- BaNi2Zn3 in Cmcm, orthorhombic: PET-OMat-S (machine-learned potential) volume per atom 18.4 Å³ per atom
- Ge2STe in R3m, rhombohedral, biaxially strained by -1.5% in the (0001) plane: MACE-MPA-0 (machine-learned potential) (remark: doubtful: it relaxed to a cell whose proportions differ from the given one's by over 8%) total energy per atom referenced to zero strain 1.696 meV/atom, average in-plane stress (σxx + σyy)/2 (tensile > 0) -0.716 GPa
- SrCa2CuSi2O8 in P-3m1, trigonal: PBEsol N(E) within ~0.4 eV of EF 0.182 states/eV per atom, DOS spin polarization near EF -96.17 %, largest local spin magnetic moment μ_spin 0.687 Bohr magnetons
- Ti8Ir3Ag in P4/mmm, on the lattice of Ti8Co3Ag: HSE06 N(E) within ~0.4 eV of EF 0.333 states/eV per atom
- Fe2Te in Cmcm, orthorhombic: rVV10 formation energy per atom 0.02 eV/atom
- C4H20Al4Cl2P2O6 in P-1, triclinic: MGGAC (remark: doubtful) hole eff. mass (directional harmonic avg.) 2.757 mₑ
- H2Mn2O3 in P-3m1: r²SCAN+rVV10 (remark: not the ground state) electron band mass 0.35 mₑ
- HfZrO4 in I4_1/a, tetragonal, biaxially strained by +0.5% in the (001) plane: PBEsol lowest q = 0 optical phonon frequency ν_opt (minus sign if imaginary) 82.99 cm^-1, mean high-frequency relative permittivity 5.371, long-wavelength refractive index n∞ averaged over polarisation directions 2.318, birefringence (ne − no) -0.128
- MgCuAgZn6 in Cm, +0.75% biaxial strain in the (010) plane: HSE06 N(E) within ~0.2 eV of EF 0.218 states/eV per atom
- Mg2Cd2S3Se in C2, monoclinic: PBEsol formation energy per atom -0.98 eV/atom
- MoMnGaC in P-3m1, trigonal: HISS theoretical bandgap 0.00 eV
- Si2H2Cl4 in P2_1/c, monoclinic, at the lattice parameters of Ge2H2Cl4: rVV10 theoretical bandgap 4.33 eV